1. rhombohedral Ir3AlB (iridium aluminum boride) (R-3m): MACE-MPA-0 (machine-learned potential) elastic stiffness c44 63.42 GPa, Poisson's ratio from the Hill-averaged bulk and shear moduli 0.314, longitudinal sound speed in the polycrystalline material 4.926 km/s, polycrystalline transverse sound velocity 2.568 km/s, Debye characteristic temperature from elastic data 356.2 K
2. Zr3Sn (I-4): BEEF-vdW calculated band gap 0.00 eV; vs observed: Zr3Sn (A15, Pm-3n): band gap = 0 eV (a metal, no gap)
3. trigonal Nb-Mo-Ni compound Nb4Mo3Ni2 (P-3m1), uniaxial ε_[1-100] = -2.25%, ε_⊥ = 0: DFT (PBEsol) electronic density of states near the Fermi level (within about 0.2 eV) 1.053 states/eV per atom, E(ε) − E(0) 7.884 meV/atom, axial stress under uniaxial loading (tensile positive) -7.727 GPa
4. trigonal Sr-Ca-Cu compound SrCa3Cu4 (P3m1): DFT (PBEsol) lowest zone-center optical phonon frequency (negative if imaginary) 25.63 cm^-1
5. Ti2AuAg (Pmma): PET-OMAD-S (machine-learned potential) lowest zone-center optical phonon frequency (negative if imaginary) 59.33 cm^-1
6. hexagonal CrN2 (chromium nitride) (P63/mmc): DFT (r2SCAN) mean atomic volume 7.9 Å³ per atom
7. AgH2OCl (Pmma), +2% biaxial strain in the (001) plane: DFT (r2SCAN) largest Cl–ligand distance in the first coordination shell 2.220 Å, out-of-plane strain normal to (001) -2.767 %
8. Pd5Sn2 (P4/mmm): DFT (r2SCAN) lowest zone-center optical phonon frequency (negative if imaginary) 90.03 cm^-1